DFT (r2SCAN) gives Na3LiWO5 (sodium lithium tungsten oxide) in P-1, no. 2 a mean onsite force constant of the sodium atoms of 75 N/m, a mean onsite force constant of the lithium atoms of 55 N/m, a mean onsite force constant of the tungsten atoms of 693 N/m and a mean onsite force constant of the oxygen atoms of 219 N/m.
DFT (r2SCAN) predicts that CoAsS in Pca21 has a mean onsite force constant of the cobalt atoms of 254 N/m, a mean onsite force constant of the arsenic atoms of 221 N/m and a mean onsite force constant of the sulfur atoms of 217 N/m.
r²SCAN+U+rVV10 gives F5 Mo1 N2 in Immm, no. 71 a mean onsite force constant of the molybdenum atoms of 732 N/m, a mean onsite force constant of the nitrogen atoms of 808 N/m and a mean onsite force constant of the fluorine atoms of 156 N/m.
DFT (r2SCAN) predicts that Mg2GaSbO6 in R3 has a mean onsite force constant of the magnesium atoms of 185 N/m, a mean onsite force constant of the gallium atoms of 248 N/m, a mean onsite force constant of the antimony atoms of 602 N/m and a mean onsite force constant of the oxygen atoms of 234 N/m.
DFT (r2SCAN) predicts that Ba1 Cl1 N3 in P2_1/m, no. 11 has a mean onsite force constant of the barium atoms of 77 N/m, a mean onsite force constant of the nitrogen atoms of 691 N/m and a mean onsite force constant of the chlorine atoms of 50 N/m.
DFT (r2SCAN) predicts that La2AgBiS5 (lanthanum silver bismuth sulfide) in Pnma, no. 62 has a mean onsite force constant of the silver atoms of 48 N/m, a mean onsite force constant of the lanthanum atoms of 101 N/m, a mean onsite force constant of the bismuth atoms of 108 N/m and a mean onsite force constant of the sulfur atoms of 89 N/m.
r²SCAN+U gives Mn3 O14 P4 Sr1 in P2_1/c, no. 14 a mean onsite force constant of the strontium atoms of 86 N/m, a mean onsite force constant of the manganese atoms of 136 N/m, a mean onsite force constant of the phosphorus atoms of 1016 N/m and a mean onsite force constant of the oxygen atoms of 351 N/m.
DFT (r2SCAN) gives gallium arsenate in I4_1md, no. 109 a mean onsite force constant of the gallium atoms of 317 N/m, a mean onsite force constant of the arsenic atoms of 508 N/m and a mean onsite force constant of the oxygen atoms of 284 N/m.
DFT (r2SCAN) gives Pd2Sc2O7 (palladium scandium oxide) in Fd-3m, no. 227 a mean onsite force constant of the palladium atoms of 638 N/m, a mean onsite force constant of the scandium atoms of 154 N/m and a mean onsite force constant of the oxygen atoms of 246 N/m.
DFT (r2SCAN) gives hexagonal lanthanum hydroxide a mean onsite force constant of the lanthanum atoms of 211 N/m, a mean onsite force constant of the oxygen atoms of 346 N/m and a mean onsite force constant of the hydrogen atoms of 281 N/m.
DFT (r2SCAN) predicts that Sr3CaIrO6 in R-3c has a mean onsite force constant of the strontium atoms of 111 N/m, a mean onsite force constant of the calcium atoms of 170 N/m, a mean onsite force constant of the iridium atoms of 596 N/m and a mean onsite force constant of the oxygen atoms of 149 N/m.
DFT (r2SCAN) gives Sr3UZr2N6 (strontium uranium zirconium nitride) in C2/m, no. 12 a mean onsite force constant of the strontium atoms of 128 N/m, a mean onsite force constant of the uranium atoms of 370 N/m, a mean onsite force constant of the zirconium atoms of 204 N/m and a mean onsite force constant of the nitrogen atoms of 135 N/m.